reaction Ru(C2H5)Cp(CO)2* → RuCp(CO)2* + C2H5* on Ru(10-15) precovered with 8.9 CO per nm², 1.69 nm² cell | r²SCAN+rVV10//rev-vdW-DF2 (remark: the same calculation in rev-vdW-DF2 missed its lab check on clean surfaces' barriers; the barrier may be far too high, as the path may not begin at the reactant's lowest pose) | activation barrier from the adsorbed reactant 1.01 eV
amorphous SiO<sub>2</sub> with a surface OH density of 4.1 nm⁻², reaction O-H* + (O)2Ta(NMe2)3* → (O)3Ta(NMe2)2* + HNMe2 (later ligand exchange; following O-H* + Ta(NMe2)5 → O-Ta(NMe2)4* + HNMe2 and then O-H* + O-Ta(NMe2)4* → (O)2Ta(NMe2)3* + HNMe2; the grafted Ta is bonded to two O of the surface), 1.45 nm² cell | HSE06-D3(BJ)//r²SCAN+rVV10 (remark: not checked against measurements; one patch of a glass that a learned potential made) | reaction energy (to the separated products) 0.53 eV | reaction energy (to the adsorbed products, before desorption) -0.16 eV | desorption energy of the gaseous product 0.69 eV
amorphous phase of In-Ga-Zn-O with 10:1:1 cation stoichiometry, O atom (bonded to 4 In; 2.92 Å from the defect) at an O vacancy holding one H (charge +1; as H on metal; the missing O was bonded to 3 In and 1 Ga; nearest metals Ga at 1.9 Å, In at 2.3 Å, In at 2.5 Å, In at 2.8 Å and In at 3.5 Å) | HSE06 on r²SCAN geometries (remark: such values missed their lab check; a learned potential made the glass) | quadrupole coupling C_Q of ¹⁷O 2.47 MHz
bare AlN(10-10), ordered monolayer of the phosphonic acid C10H6F17O3P (R-PO(OH)2 → RPO3H* + H*, R = 1H,1H,2H,2H-perfluorodecyl, H* on a surface anion), 2.16 molecules per nm², 1 per cell | BEEF-vdW on rev-vdW-DF2 geometries (remark: this kind of calculation missed its lab check; such changes were mostly too negative; protons moved, so the layer isn't quite the equation's product) | change in work function on coating (the step in the vacuum level, with no band bending) 1.50 eV
monoclinic HfO2 [P21/c], Lu on Hf's site next to interstitial Cu, charge -1, spin 1/2, about C1 symmetry, nucleus: Hf with 7 O at 2.08 to 2.30 Å and 1 Cu at 2.59 Å, 2.59 Å from the atom with the most spin | HSE06 (remark: hardly checked against measurements for such a metal; this charge is never the stable one; the orbital term is left out, and may be large; the isotropic part lacks core polarization) | principal ¹⁷⁷Hf hyperfine value (smallest in size) 21.7 MHz | principal ¹⁷⁷Hf hyperfine value (middle in size) 25.6 MHz | principal ¹⁷⁷Hf hyperfine value (largest in size) 49.3 MHz
HfSiO4 [I41/amd], Al on Si's site next to P on Si's site, charge -1, spin 1/2, about C1 symmetry, nucleus: O with 1 P at 1.60 Å and 2 Hf at 2.20 to 2.33 Å, 1.6 Å from the atom with the most spin | DD-PBE0 on HSE06 geometries (remark: this charge is never the stable one) | isotropic ¹⁷O hyperfine coupling a -22.2 MHz | axial ¹⁷O hyperfine coupling b (A∥ = a + 2b) -4.64 MHz | quadrupole coupling eQVzz/h of ¹⁷O -6.00 MHz | net spin on the atom (in its Voronoi cell) 0.029 electrons
interstitial O near the interface of SiO<sub>2</sub> on the polar faces of Al<sub>0.25</sub>Ga<sub>0.75</sub>N, 0.4 Å into the amorphous SiO2 from interface 2, the N face, (000-1), of Al0.25Ga0.75N against SiO2, bonded to 1 N + 1 Si at charge +1, bonded to 1 Al + 1 Ga + 1 Si at charge -2 | HSE06 (remark: one site in one model) | net spin moment (charge state -2) 0.00 μB | length of the O atom's shortest bond, to Si (charge state -2) 1.670 Å | intrinsic atomic orbital (IAO) charge of the O atom (charge state -2) -0.88 e
amorphous Ga-Zn oxide (Ga:Zn = 2:1), O atom (bonded to 2 Ga and 1 Zn; 2.99 Å from the defect) at an O vacancy (charge 0; the missing O was bonded to 3 Ga; nearest metals Ga at 1.5 Å, Ga at 1.9 Å, Ga at 2.2 Å, Ga at 3.1 Å and Zn at 3.4 Å) | HSE06 on r²SCAN geometries (remark: such values missed their lab check; a learned potential made the glass; includes a lasting rearrangement of the glass) | quadrupole coupling C_Q of ¹⁷O 5.99 MHz
thermal ALD of MoSi2 on Mo/Si-terminated tetragonal MoSi2(110) from MoBr4, then Si2Cl6, then H2, doses: 10 Pa for 2 s then 100 Pa for 10 s then 100 Pa for 10 s, with 5 s purges | a mean-field microkinetic model on RPBE//rev-vdW-DF2 (worse than guessing on published processes) (remark: this model missed its lab check; growth from the precursor alone may be false; some by-products' volatility is assumed; a dose's limit may be the assumed depth at some temperatures) | lowest temperature of the ALD window (scanned from 50 to 400 °C) 175 °C | highest temperature of the ALD window (scanned from 50 to 400 °C) 275 °C
Si0.5Ge0.5(100)-(2×1), with one Cl on each dimer atom, after adsorbing 6.5 O per nm², 1.23 nm² cell | r²SCAN+rVV10 (remark: a rebuilt layer, which a real surface needn't reach; from a provisional projection; one random arrangement of the alloy) | mean ICOHP of the intact back bonds to Ge before the modification (lifted surface Si bonded to 3 O of the added atoms) -5.36 eV | mean ICOHP of the intact back bonds to Ge after the modification (lifted surface Si bonded to 3 O of the added atoms) -5.73 eV
a-La<sub>2</sub>O<sub>3</sub>/a-SiO<sub>2</sub> interface with a nearby oxygen vacancy, 4.1 Å into the amorphous La2O3 from interface 1, at a site bonded to 4 La | r2SCAN (remark: one site in one model; a nearby site is lower; a lower state of another sort isn't counted; a lower structure may be missing; the same calculation in HSE06 missed its lab check) | transition level above valence band of amorphous La2O3 (+2/+1) 2.40 eV
free-standing HfO<sub>2</sub> slab (parent phase: polar orthorhombic Pca21, orientation: (100), cation layers: 6), polar axis c, 1×2 cell, bare, doped with 2 Dy for Hf and 1 O vacancy per 51 Å² cell, dopants in the second cation layer | r²SCAN+rVV10 (remark: not checked against measurements) | solution energy (taking up bixbyite Dy2O3 and giving off monoclinic HfO2) 0.481 eV per Dy | change on doping in the vacuum-level step (face near the dopants minus far face) -0.06 eV
amorphous Ga-Zn-O with Ga:Zn = 5:1, O atom (bonded to 3 Ga; 3.02 Å from the defect) (the lower in coupling of 2 such) at an O vacancy with one H 2.0 Å away (charge -1; as H on metal; the missing O was bonded to 3 Ga; the metals nearest to the vacant site are Ga at 1.2 Å, Ga at 1.5 Å, Ga at 2.9 Å, Ga at 3.3 Å and Ga at 3.5 Å) | HSE06 on r²SCAN geometries (remark: such values missed their lab check; a learned potential made the glass; metals trap two of the electrons; includes a lasting rearrangement of the glass) | quadrupole coupling C_Q of ¹⁷O 5.69 MHz
the reaction Ir(acac)(CO)2* → Ir(CO)2* + acac* on Ir(211) precovered with 7.7 CO per nm², 1.82 nm² cell, acac: acetylacetonate | RPBE//rev-vdW-DF2 | energy of the transition state relative to the gas-phase reactant 2.13 eV | energy of the transition state less that on the clean surface, both relative to the gas 4.18 eV
monoclinic Ga<sub>2</sub>O<sub>3</sub>, Al<sub>Ga</sub>-Fe<sub>Ga</sub>, charge 0, spin 5/2, on the Ga site with 6 O at a mean 2.00 Å and the Ga site with 6 O at a mean 2.00 Å, about C1 symmetry, nucleus: O with 2 Ga at 1.87 to 2.01 Å, 1 Al at 2.00 Å and 1 Fe at 2.13 Å, 2.13 Å from the atom with the most spin | PBEsol on HSE06 geometries | isotropic ¹⁷O hyperfine coupling a -9.59 MHz | axial ¹⁷O hyperfine coupling b (A∥ = a + 2b) -2.70 MHz | quadrupole coupling eQVzz/h of ¹⁷O -2.67 MHz | net spin on the atom (in its Voronoi cell) 0.088 electrons
cubic C [Fd-3m], nitrogen replacing carbon at the Shockley partial of 90° character, Burgers vector 1/6⟨112⟩, line along ⟨110⟩, glide plane (111), core structure: glide set, with the double-period reconstruction, one defect per 10.1 Å of line | r2SCAN (remark: not checked against measurements) | transition level above the bulk valence band (+1/0, at the core) 0.98 eV | transition level above the bulk valence band (0/-1, at the core) 3.08 eV | transition level above the bulk valence band (+1/0, in the bulk) 2.80 eV | transition level above the bulk valence band (0/-1, in the bulk) 4.01 eV